First-principles data

| Crystal | Case | Method | Remark | log10(D [cm²/s]) (q = +1, T = 100 °C) | log10(D [cm²/s]) (q = +1, T = 200 °C) | log10(D [cm²/s]) (q = +1, T = 300 °C) | log10(D [cm²/s]) (q = +1, T = 400 °C) |
|---|---|---|---|---|---|---|---|
| interstitial H in amorphous InGaZnO4 of low density (5.24 g/cm³) | mean over samples | HISS + transition-state theory with r²SCAN prefactors | a learned potential made the glass; the activation energy is too high, to judge by measurements | -20.0 | -16.1 | -13.5 | -11.8 |